Simulation summary

With r2SCAN+rVV10, we obtain for Ga2(SO4)(TeO3)(OH)2 (P2_1/m) a bulk modulus of 60 GPa. With r2SCAN + spin-orbit coupling, we obtain for Mg2HgZn2Se5 (I-4m2) a r2SCAN gap with the coupling of 1.36 eV. With r²SCAN, we obtain for LaRh2Si2 (I4/mmm) a volume of 17.6 Å³/atom. Calculations on Sr2Pd3O8 (C2/m) with r²SCAN yield an elastic constant (C46) of -0.7 GPa. With r²SCAN, we obtain for V3Cr3Sn2 (R32) a states at Fermi level with spin-orbit coupling of 0.35 per eV per atom. With r²SCAN, we obtain for Pd7As2Te (I4/mmm) a volume of 16.8 Å³/atom. With r²SCAN, we obtain for SrNiNpS3 (Cmcm) an electron density of states mass of 0.53 m_e, an effective density of conduction states at 300 K of 9.8e+18 per cm³, a distance to the next conduction band of its spin of 0.45 eV, a distance to the conduction bottom of the other spin of 0.90 eV, a hole mass of 2.5 m_e and a hole density of states mass of 2.1 m_e. Calculations on Y3MgAgAu2In2 (Amm2) with r²SCAN yield a bulk modulus of 83 GPa. With HSE06, we obtain for La5Mo4O16 (P1) a sizes of the largest moments within atomic spheres (Mo) of 1.59 μB. Calculations on MgNiZn3 (P1) with r²SCAN yield a mean Bader charge (Mg) of 1.57 e, a mean Bader charge (Ni) of -0.63 e and a mean Bader charge (Zn) of -0.31 e. Calculations on Zr3SiC (Cmcm) with r²SCAN yield a states at the Fermi level of 0.52 per eV per atom. Calculations on AgCl4F (C2/c) with r2SCAN+rVV10 shifted to the HSE06 gap yield a refractive index at long wavelengths of 1.84, an electronic permittivity of 3.38, a refractive index at 589 nm of 1.90, a birefringence at long wavelengths of 0.443, a birefringence at 589 nm of 0.513 and a Abbe number of 16. With HSE06, we obtain for Cs2Na2CeSe4 (C2/m) a calculated band gap of 1.69 eV. With r²SCAN, we obtain for DyPt8P2 (C2/m) a states at Fermi level with spin-orbit coupling of 0.40 per eV per atom. Calculations on La2Ir4Ge3Sb (P-4m2) with r²SCAN yield a unscreened plasma energy of free electrons of 3.55 eV, a least unscreened plasma energy over polarisations of 1.43 eV, a lowest plasmon of 15.19 eV, a sunlight absorbed by an opaque piece of 47 %, a daylight through a 10 nm film of 29 % and a width of hyperbolic range of 0.20 eV. Calculations on Li3Pd4Ge (I4/mmm) with r²SCAN yield an interband ε2 (0.5 eV) of 64, an interband ε2 (0.75 eV) of 44, an interband ε2 (1 eV) of 36, an interband ε2 (1.25 eV) of 28, an interband ε2 (1.5 eV) of 21 and an interband ε2 (2 eV) of 16. Calculations on C12H44N4O16P4 (P-1) with r2SCAN + spin-orbit coupling yield a r2SCAN gap with the coupling of 6.54 eV. With r²SCAN, we obtain for La2AgSn (P4/mmm) an interband ε2 (0.5 eV) of 32, an interband ε2 (0.75 eV) of 35, an interband ε2 (1 eV) of 30, an interband ε2 (1.25 eV) of 27, an interband ε2 (1.5 eV) of 23 and an interband ε2 (2 eV) of 16. With r²SCAN, we obtain for Sr3Ni4Ga2 (C2/m) a mean Bader charge (Sr) of 1.27 e, a mean Bader charge (Ni) of -0.77 e and a mean Bader charge (Ga) of -0.36 e. With r²SCAN, we obtain for Sr2Pt3Al4Si (P-4m2) a unscreened plasma energy of free electrons of 4.91 eV, a least unscreened plasma energy over polarisations of 2.25 eV, a lowest plasmon of 14.18 eV, a plasmonic quality −ε1/ε2 at 633 nm of 0.51, a sunlight absorbed by an opaque piece of 33 % and a daylight through a 10 nm film of 27 %. Calculations on Na2TlLaBr6 (R3) with r2SCAN+rVV10 shifted to the HSE06 gap yield a refractive index at 589 nm (across c) of 1.85 and a refractive index at 589 nm (along c) of 1.83. Calculations on Cs2PaU2S6 (C2/m) with r2SCAN+rVV10 yield an other spins edge below the valence band top of 2.67 eV and an other spins edge above the conduction band bottom of 0.44 eV. Calculations on CaIr2Zn3 (P6/mmm) with r²SCAN yield a states at Fermi level with spin-orbit coupling of 0.57 per eV per atom and a cohesive energy with spin-orbit coupling of 3.63 eV/atom. Calculations on YAgF4 (Pnma) with r²SCAN yield a nearest neighbours (Y–F) of 2.22 Å and a nearest neighbours (Ag–F) of 2.42 Å. Calculations on Cu2WO4 (P-1) with r²SCAN yield a hole mass (at 13° from [1−10]) of 5.5 m_e, a hole mass (at 20° from the normal to the ab plane) of 11 m_e and a hole mass (at 28° from [110]) of 24 m_e. Calculations on copper bismuth oxide (Bi2CuO4) (I4/mmm) with HSE06 yield a calculated least direct gap of 2.12 eV and a calculated band gap with spin-orbit coupling of 2.02 eV. In experiments on Bi2CuO4 (P4/ncc), the band gap is 1.75 eV. With r²SCAN, we obtain for Y2Pd3PtIn2 (P3m1) a states at Fermi level with spin-orbit coupling of 0.58 per eV per atom. Calculations on NiCo(PO4)2 (P21/m) with HSE06 yield a calculated band gap of 1.63 eV. With r²SCAN, we obtain for La3YS4 (C2/m) a resistivity times mean free path along worst axis of 14.3 ×10⁻¹⁶ Ω m². With r2SCAN+rVV10, we obtain for SrIrCl6 (C2/c) a resistivity times mean free path along worst axis of 187 ×10⁻¹⁶ Ω m² and a spin polarisation of current of -100 %. Calculations on Mg3Au2Sn (P4/mmm) with r²SCAN yield an electrons per atom (filled shells, Au 5d) of 9.8, a band centre from the Fermi level (filled shells, Au 5d) of -5.11 eV, an electrons per atom (filled shells, Sn 5s) of 1.7, a band centre from the Fermi level (filled shells, Sn 5s) of -7.24 eV, an electrons per atom (filled shells, Sn 5p) of 3.3 and a band centre from the Fermi level (filled shells, Sn 5p) of -3.10 eV. With r²SCAN, we obtain for CaLa3 (P4/mmm) a formation energy of 0.02 eV/atom.